DFT results

Mo (Im-3m), F_Mo–F_Mo pair (both F atoms off-center), 108-site supercell, 2.20 Å apart, on lattice sites 2.73 Å apart, sharing no host neighbours, each F beside 3 Mo
functional: r²SCAN
change in the relaxation volume on pairing: 1.0 Å³
largest displacement of a host atom: 0.11 Å
Bader charge of F: -0.76 e
shortest F-Mo distance: 2.13 Å
displacement of F off the lattice site: 1.13 Å

Cu (Fm-3m), pair of substitutional Mn and Si atoms on the Cu sublattice, 108-site supercell, 4.40 Å apart, on lattice sites 4.37 Å apart, sharing 2 host neighbours
functional: r²SCAN
change in the relaxation volume on pairing: -0.3 Å³
largest displacement of a host atom: 0.04 Å
Bader charge of Mn: 0.72 e
shortest Mn-Cu distance: 2.55 Å
displacement of Mn off the lattice site: 0.01 Å
Bader charge of Si: 0.11 e

Rh (Fm-3m), C-N interstitial pair, 108-site supercell, 4.67 Å apart, sharing no host neighbours, C beside 6 Rh, N beside 6 Rh
functional: r²SCAN
change in the relaxation volume on pairing: -0.1 Å³
largest displacement of a host atom: 0.11 Å
Bader charge of C: -0.55 e
shortest C-Rh distance: 1.99 Å
Bader charge of N: -0.88 e
shortest N-Rh distance: 1.99 Å

RuAl (Pm-3m), Cu-C pair (Cu on Ru's site and interstitial C), CsCl type structure, 108-site supercell, 2.25 Å apart, sharing 4 host neighbours, C beside 2 Al and 3 Ru
functional: r²SCAN
change in the relaxation volume on pairing: 1.0 Å³
largest displacement of a host atom: 0.44 Å
Bader charge of Cu: -0.42 e
shortest Cu-Al distance: 2.63 Å
displacement of Cu off the lattice site: 0.02 Å
Bader charge of C: -1.52 e